First-principles data

formula	symmetry	functional	result
Li2Tl2GeTe4	Fmm2	r2SCAN+SOC	spin splitting ΔE_VB 8 meV; VB spin-splitting coefficient α 0.38 eV Å; spin splitting Δ_CB 0.00 meV
orthorhombic La2In3	Fdd2, no. 43	r2SCAN meta-GGA	ρλ product along the least favorable axis 49.1 ×10⁻¹⁶ Ω m²